| compound | symmetry | system | theory | remark | result |
|---|---|---|---|---|---|
| Pb3S2Se2Zn | R3m | cell parameters taken from Pb3CdS2Se2 | HSE06 | - | calculated smallest direct gap 1.006 eV |
| IrLaPdTi2 | I4mm | - | LDA | - | ΔHf -0.63 eV/atom |
| NbPbRh | F-43m | - | HSE06 | - | calculated band gap Eg 1.47 eV |
| IrSi2 | Pnnm | - | MACE-MPA-0 (machine-learned potential) | - | volume 16.0 Å3/atom |
| Ag2AlGaSr | Imm2 | - | LDA | - | volume 20.7 Å3/atom |
| HgSnSr | P63mc | - | rev-vdW-DF2 | - | volume 30.0 Å3/atom |
| NaCl-type barium oxide | - | biaxially strained by -1% in the (001) plane | PET-OMat-S (machine-learned potential) | - | strain-induced change in total energy 1.962 meV per atom; average in-plane stress (σxx + σyy)/2 (tensile > 0) -1.471 GPa |
| In4Pt3 | R-3m | - | r2SCAN | - | calculated band gap Eg 0.00 eV |
| Nb2TaW3 | Amm2 | - | PBEsol | - | average DOS within approximately ±0.2 eV of the Fermi level 0.650 states/eV per atom; VRH shear modulus G 91.66 GPa; E_VRH 245.4 GPa; bulk resistivity × MFP, directional mean 7.524 10⁻¹⁶ Ω m²; Poisson's ratio from the Hill-averaged bulk and shear moduli 0.339; longitudinal sound velocity vl (polycrystalline) 4.934 km s⁻¹ |
| HfSe4Sn | P2/m | - | rVV10 | - | lowest ω_opt(Γ) (< 0 if imaginary) 33.04 cm-1 |
| ordered Sn0.4Ge0.6Se0.2Te0.8 | R3m | under biaxial strain of -2.4% in the (11-20) plane, other dimensions fixed | revPBE0+SOC | - | calculated smallest direct gap 0.770 eV |
| CrAlGa3 | R-3m | - | PBEsol | doubtful | average DOS within approximately ±0.4 eV of the Fermi level 0.224 states/eV per atom |
| ZnCdAl2Br8 | P1 | - | optB88-vdW | doubtful | hole effective mass mh* harmonically averaged over directions 2.353 m_e |
| CN3Nb4 | Pm | - | PBEsol | - | bulk modulus B0 281 GPa |
| Nb5S6Ta | P-31m | biaxially strained by +3% in the (0001) plane | HISS | doubtful | strain-induced change in total energy 28.09 meV per atom |
| PbHg4S5 | Imm2 | - | HSE06 | - | a-axis length 4.235 angstrom; cell length b 21.86 angstrom; cell length c 5.978 angstrom; density 7.020 g/cm3; mean nearest-neighbor separation 2.587 angstrom |
| Cl4Se3TeZr2 | Cm | - | rVV10 | - | volume 26.3 Å3/atom |
| MgCd4Te2S3 | Cm | - | BEEF-vdW | - | calculated band gap Eg 0.72 eV |
| RhTeY | F-43m | cell parameters taken from ScRhTe | B3LYP | - | calculated band gap Eg 1.66 eV |
| AsGa3InN3 | P3m1 | - | HSE06 | - | volume 15.1 Å3/atom |
| As4BeMgSi2 | I-42m | cell parameters taken from BeMgGe2As4 | PBEsol | - | lowest ω_opt(Γ) (< 0 if imaginary) 89.70 cm-1 |
| FePtRhGe | F-43m | - | HSE06 | doubtful: the run may have ended in a false, metastable or unconverged electronic or spin state | lowest ω_opt(Γ) (< 0 if imaginary) -239.5 cm-1 |
| GeLu2MgO6 | R3 | - | AM05 | - | volume 11.2 Å3/atom |
| ordered Rb1.5K0.5Se | P-4m2 | - | PBEsol | - | ΔHf -1.06 eV/atom |
| CNTaW | Pm | - | PBEsol | - | ΔHf -0.71 eV/atom |
| RbVBr6 | C2/m | - | PBEsol | - | ΔHf -1.07 eV/atom |
| Cu4Zn5 | I4/mmm | at 16 gigapascals | r2SCAN | - | lowest ω_opt(Γ) (< 0 if imaginary) 128.2 cm-1 |
| Ba2In4O9Sr | R32 | - | MGGAC | - | CBM effective mass 0.30 m_e |
| MgScGaO4 | Imma | - | LDA | - | CBM effective mass 0.40 m_e |
| Cd3Be2SSe4 | R3m | - | PBEsol | - | CBM effective mass 0.13 m_e |
| MnZn4 | Im-3m | - | LDA | not the ground state | net magnetization 0.00 μB per atom |
| defect chalcopyrite zinc thiogallate | - | - | BEEF-vdW | - | volume 21.8 Å3/atom |